First-principles data

Electron carriers in rhombohedral HfNi3 intermetallic (space group R-3m) was studied in HSE06 + SOC, where its thermopower at 300 K for a doping level of 1e+18 cm⁻³ equals -9 uV/K, its thermopower at 300 K for a doping level of 1e+19 cm⁻³ equals -9 uV/K, its thermopower at 300 K for a doping level of 1e+20 cm⁻³ equals -9 uV/K and its thermopower at 300 K for a doping level of 1e+21 cm⁻³ equals -6 uV/K. Within HSE06 + SOC, valence-band holes in monoclinic Sc2S3 (scandium sulfide) (space group C2/c) is found to have a thermopower at 300 K for a doping level of 1e+18 cm⁻³ of 425 uV/K, a thermopower at 300 K for a doping level of 1e+19 cm⁻³ of 237 uV/K, a thermopower at 300 K for a doping level of 1e+20 cm⁻³ of 110 uV/K and a thermopower at 300 K for a doping level of 1e+21 cm⁻³ of 61 uV/K. Within r²SCAN + SOC, electron carriers in monoclinic As2Te5 (space group C2/m) (remark: The undoped crystal's own electrons and holes change the coefficient by 10 μV/K or more up to 10²⁰ per cm³ at 300 K, up to 10²⁰ at 600 K and up to 10²⁰ at 900 K, and the second set's often at heavier doping and lower temperature too. Those values, of which some even have their sign reversed, hang on the overlap, and on giving electrons and holes the same relaxation time. r2SCAN can close a real gap. HSE06 gives these bands no gap) is found to have a thermopower at 300 K for a doping level of 1e+18 cm⁻³ of 13 uV/K, a thermopower at 300 K for a doping level of 1e+19 cm⁻³ of 4 uV/K, a thermopower at 300 K for a doping level of 1e+20 cm⁻³ of -66 uV/K and a thermopower at 300 K for a doping level of 1e+21 cm⁻³ of -29 uV/K. Electron carriers in monazite-type SrCrO4 was studied in HSE06 + SOC (remark: The electrons are so heavy that they may hop rather than move in bands, which the calculation assumes), where its thermopower at 300 K for a doping level of 1e+18 cm⁻³ equals -802 uV/K, its thermopower at 300 K for a doping level of 1e+19 cm⁻³ equals -604 uV/K, its thermopower at 300 K for a doping level of 1e+20 cm⁻³ equals -406 uV/K and its thermopower at 300 K for a doping level of 1e+21 cm⁻³ equals -210 uV/K.